At the ωB97M-V//ωB97X-D3(BJ) level, gaseous RuCl2⁺ (cation of: ruthenium dichloride) shows a lowest-energy spin multiplicity of 4.

At the ωB97M-V//ωB97X-D3(BJ) level, gaseous SF2Cl⁺ (cation of: chlorodifluorosulfur) shows a lowest-energy spin multiplicity of 1.

According to ωB97M-V//ωB97X-D3(BJ), gaseous OsOCl4 (name: tetrachlorooxoosmium) has a lowest-energy spin multiplicity of 1.

According to ωB97M-V//PBE0-D3(BJ), gaseous FeBr (remark: a ground state's spin is unsure) has a spin multiplicity 2S+1 of the electronic ground state of 4.

According to ωB97M-V//ωB97X-D3(BJ), gaseous SbF⁻ (anion of: antimony monofluoride) has a lowest-energy spin multiplicity of 2.

At the ωB97M-V//ωB97X-D3(BJ) level, gaseous IrHCl2⁻ (anion of: dichlorohydridoiridium) shows a lowest-energy spin multiplicity of 2.

According to ωB97M-V//PBE0-D3(BJ), gaseous Ru(CO)4(thf) (thf: tetrahydrofuran) has a spin multiplicity 2S+1 of the electronic ground state of 1.

At the ωB97M-V//ωB97X-D3(BJ) level, gaseous Ir(OH)2 (name: dihydroxoiridium) (remark: a ground state's spin is unsure; spin-contaminated) shows a lowest-energy spin multiplicity of 2.